Calculated properties

| Crystal | Case | Functional | Remark | ⁶⁷Zn quadrupolar coupling constant C_Q [MHz] | Asymmetry parameter η of the electric field gradient tensor |
|---|---|---|---|---|---|
| a-InGaZnO$_{4}$ (low density, 4.75 g/cc) | Zn atom (bonded to 4 O; 3.84 Å from the defect) at an O vacancy holding two H (charge +2; as one H on metal and a hydroxyl; the missing O was bonded to 2 In and 1 Ga; nearest metals Ga at 1.7 Å, In at 2.0 Å, In at 2.4 Å, Ga at 3.3 Å and Zn at 3.8 Å) | r²SCAN | such values missed their lab check; a learned potential made the glass | -28.5 | 0.59 |